Calculated properties

| compound | space group | functional | remark | maximum zone-center phonon frequency (no LO-TO splitting) [cm⁻¹] |
|---|---|---|---|---|
| hexagonal Ni3Cr | P-6m2, #187 | SevenNet-l3i5 (machine-learned potential) | without LO-TO splitting | 313 |
| tetragonal TaZr2C2N | I4/mmm, #139 | PET-MAD-S 1.6 (machine-learned potential) | without LO-TO splitting | 561 |
| rhombohedral ScSbSe2Te | R3m, #160 | PET-OMat-S+D3(BJ) (machine-learned potential) | without LO-TO splitting | 256 |
| CoNiCuSn | P21/m | MACE-MPA-0 (machine-learned potential) | without LO-TO splitting | 219 |
| trigonal Ga3PAsSb | P3m1, #156 | PET-OMat-S (machine-learned potential) | without LO-TO splitting | 334 |
| monoclinic CoRuSi2 | P21, #4 | SevenNet-0 (machine-learned potential) | without LO-TO splitting | 355 |
| ZrTiSi2 | P21/m | DFT-PBEsol | without LO-TO splitting | 428 |
| monoclinic NiPt2Co4 | C2/m, #12 | MACE-MPA-0 (machine-learned potential) | without LO-TO splitting | 241 |
| tetragonal GaLiNaH2 | I4mm, #107 | PET-OMat-S (machine-learned potential) | without LO-TO splitting | 1138 |
| GaAlTeO6 | P-421m | DFT-PBE | without LO-TO splitting | 756 |
| tetragonal CoAgCaAs2 | I-4m2, #119 | SevenNet-l3i5 (machine-learned potential) | not the ground state; without LO-TO splitting | 218 |
| monoclinic AlIn3Sc2N6 | C2/m, #12 | DFT-PBEsol | without LO-TO splitting | 606 |
| monoclinic Sb4AsTe4Br | Cm, #8 | MACE-MPA-0+D3(BJ) (machine-learned potential) | without LO-TO splitting | 178 |
| rhombohedral SnMgAs2 | R3m, #160 | RPBE | without LO-TO splitting | 298 |
| orthorhombic Mo2CSi | Pmn21, #31 | SevenNet-0 (machine-learned potential) | without LO-TO splitting | 694 |
| trigonal Zn2Cd2S3Te | P3m1, #156 | DFT-PBEsol | without LO-TO splitting | 321 |
| Hg2Zn3S4Se | R3m | PET-OMAD-S (machine-learned potential) | without LO-TO splitting | 330 |
| Sc3InAlN5 | I4mm | SevenNet-l3i5 (machine-learned potential) | without LO-TO splitting | 736 |
| hexagonal MoTaN2 | P63/mmc, #194 | PET-OMat-S (machine-learned potential) | without LO-TO splitting | 655 |
| monoclinic ordered NiGe0.5Si0.5 | P21/m, #11 | MACE-MPA-0 (machine-learned potential) | without LO-TO splitting | 355 |
| monoclinic NiCoGeSi | P21, #4 | PET-OMat-S (machine-learned potential) | without LO-TO splitting | 369 |
| Pb2SnS2Se | P3m1 | SevenNet-0 (machine-learned potential) | without LO-TO splitting | 217 |
| MoCoSi | Pnma | MACE-MPA-0 (machine-learned potential) | without LO-TO splitting | 393 |
| trigonal AlInNSb | P3m1, #156 | PET-OMAD-S (machine-learned potential) | without LO-TO splitting | 656 |